Computed values

Formula & Case & Method & Remark & Energy of the segregated solute minus that of the solute on a substitutional site in bulk Ir [eV] \\
\hline
Ag in the Σ5 (001) twist grain boundary of FCC Ir & substituting for Ir 1.2 Å from the boundary plane, one solute atom per 0.74 nm² & r²SCAN & this method missed its lab check & -0.38 \\